* clean (-111) surface of monoclinic HfO2, one impact of a neutral 50 eV Ar atom, impact at θi = 75°, aimed 1.67 Å off Hf lying 0.9 Å below the top and 1.94 Å off O lying 0.4 Å below the top, slab held at 0 K, depths counted downward from the highest host atom, negative above it: r²SCAN molecular dynamics (remark: one trajectory, not a mean) depth coordinate of the projectile at time 0.8 fs -3.15 angstrom, depth coordinate of the projectile at time 5 fs -2.98 angstrom, depth coordinate of the projectile at time 9.2 fs -2.81 angstrom, depth coordinate of the projectile at time 13.4 fs -2.64 angstrom, depth coordinate of the projectile at time 17.6 fs -2.47 angstrom, depth coordinate of the projectile at time 21.7 fs -2.30 angstrom
* F-terminated Si(100)-(2×1) (one F per dimer atom), one impact of a neutral 75 eV Ar atom, normal incidence, impact parameter 1.31 Å to Si (2.5 Å below the top) and 0.63 Å to another Si (3.9 Å below the top), slab at 0 K, depths below the host's highest atom, negative above it: r²SCAN molecular dynamics (remark: the slab is thin for this impact; one trajectory, not a mean) depth coordinate of the projectile at time 21.3 fs -0.09 angstrom, depth coordinate of the projectile at time 24.8 fs 0.56 angstrom, depth coordinate of the projectile at time 39.1 fs 2.82 angstrom, depth coordinate of the projectile at time 44.2 fs 3.10 angstrom, depth coordinate of the projectile at time 208.9 fs 3.70 angstrom, depth coordinate of the projectile at time 349.6 fs 1.92 angstrom